CrCs4S2Se2 (C2, #5) / HSE / calculated band gap Eg 2.1 eV